DFT results

crystal & case & theory & remark & lower limit of log10 of the uptake rate on TiN(100) over that on Si3N4 (250 °C) & lower limit of log10 of the uptake rate on TiN(100) over that on Si3N4 (350 °C) & upper limit of log10 of the uptake rate on TiN(100) over that on Si3N4 (250 °C) & upper limit of log10 of the uptake rate on TiN(100) over that on Si3N4 (350 °C) \\
\hline
bare TiN(100) substrate compared with an amorphous Si$_{3}$N$_{4}$ substrate exposing 4.3 NH$_{2}$ and 4.3 NH sites per nm² & initial uptake of bis(ethylcyclopentadienyl)ruthenium after the inhibitor chlorotrimethylsilane (100 Pa; a full layer wherever it stays), 10 Pa precursor partial pressure & transition-state theory on optB88-vdW//r2SCAN+rVV10 (no better than guessing on published processes) & r2SCAN+rVV10 missed its lab check on sticking probabilities; first steps on ideal surfaces, not a film's selectivity; one patch of a glass that a learned potential made; the limits are for a further step that takes 1 s or no time; the slab has a lower form; this approach missed its lab check on selectivity & 11.6 & 9.8 & 13.9 & 11.8 \\